Simulation summary

According to r2SCAN, orthorhombic Hf₂NbPd₁₅Si₃ [Cmmm] has a mean Hf–neighbor distance (12 nearest neighbors) of 2.816 Å.